## ErCuO2 (R-3m, #166)
r²SCANh results
remark: 4f moments left out
net moment: 0.00 μB per atom

## Cu3As (Pm-3m)
r2SCAN results
net moment: 0.00 μB per atom

## Zr2B (Cmcm, #63)
r2SCAN results
net moment: 0.00 μB per atom

## B2 LuAu (Pm-3m, #221)
r2SCAN results
net moment: 0.00 μB per atom

## almandine (Fe3Al2Si3O12)
r²SCAN+U results
remark: the magnetic order is undecided
net moment: 0.00 μB per atom

## Ga2Al4O9 (C2/m, #12)
r²SCANh results
net moment: 0.00 μB per atom

## MgCu2Ga3 (P4/mmm, #123)
r2SCAN results
net moment: 0.00 μB per atom

## AgAlTeS (Cc)
r²SCAN+rVV10 results
net moment: 0.00 μB per atom

## Ga2GeO5 (I4_1/amd, #141)
r2SCAN results
net moment: 0.00 μB per atom

## BaAg2SiSe4 (I222, #23)
r²SCAN+rVV10 results
net moment: 0.00 μB per atom

## HoRuSi (Pnma, #62)
r2SCAN results
remark: 4f moments left out
net moment: 0.00 μB per atom

## Al2Se (P-3m1, #164)
r²SCAN+rVV10 results
net moment: 0.00 μB per atom

## CoSb3 (Im-3)
r²SCAN+rVV10 results
net moment: 0.00 μB per atom

## Ta2MnB2 (P4/mbm)
r²SCAN+rVV10 results
net moment: 0.00 μB per atom

## Ca2Hf3O8 (C2/m)
PBE0 results
net moment: 0.00 μB per atom

## Mg2Ge3O8 (P4_332, #212)
r2SCAN results
net moment: 0.00 μB per atom